According to HSE06-D3//r2SCAN+rVV10, RuCpEt(CO)2 adsorbed on amorphous SiO2 with 4.1 Si-CH3 per nm² (coverage 0.69 × 10¹⁴ cm⁻², molecular state) (remark: not checked against measurements; one small patch, and a learned potential made the glass) has an adsorption energy E<sub>ads</sub> (negative = exothermic) of -0.70 eV.